low-density a-InGaZnO<sub>4</sub> model with ρ = 5.53 g·cm⁻³, Zn atom (bonded to 4 O; 2.48 Å from the defect) at interstitial H (charge -1; as a hydroxyl; nearest metals Zn at 2.5 Å, Zn at 2.5 Å, Zn at 2.7 Å, Zn at 3.2 Å and Zn at 3.6 Å) by HSE06 on r2SCAN geometries (remark: such values missed their lab check; a learned potential made the glass; it may ionize in a larger cell; metals trap two of the electrons, and in HSE06 such forms are almost never as stable as charge +1; includes a lasting rearrangement of the glass) => ⁶⁷Zn NMR quadrupolar coupling parameter C_Q 10.5 MHz